Calculated properties

According to r2SCAN+rVV10, the reaction Si(nPr)(OMe)3 → C6H15O3Si* + H* (by C-H scission; Si(nPr)(OMe)3 = trimethoxy(propyl)silane) on bare C54-phase TiSi$_{2}$(001) (1.57 nm² supercell) (remark: the slab has a lower form) has a ZPE contribution to the energy of the transition state measured from the separated reactants of -0.22 eV.
At the r2SCAN+rVV10 level, the reaction C4H9S* + H2 → BuSH + H* at a full inhibitor layer of butanethiol (bound by BuSH + OH* → C4H9S* + H2O; 4.1 per nm²) on amorphous MoO$_{3}$ slab with a surface OH density of 4.1 per nm², modeling the native oxide on molybdenum (1.46 nm² supercell) (remark: one patch of a glass that a learned potential made) shows a ZPE contribution to the energy of the transition state measured from the separated reactants of 0.11 eV.
According to r2SCAN+rVV10, the reaction C8H20NSi* + H2 → SiMe2(nBu)(NMe2) + H* at a full inhibitor layer of butyl(dimethylamino)dimethylsilane (bound by SiMe2(nBu)(NMe2) → SiC8H20N* + ½ H2; 2.0 per nm²) on bare W(110) surface (1.48 nm² supercell) has a ZPE contribution to the energy of the transition state measured from the separated reactants of 0.11 eV.